Simulation summary

ZrNiSi2 [Pmn2_1, orthorhombic], +1.5% biaxial strain in the (100) plane by PBEsol → density of states within about 0.2 eV of the Fermi level 0.295 states/eV per atom, energy relative to the unstrained cell 4.558 meV/atom, mean in-plane stress, positive in tension 3.480 GPa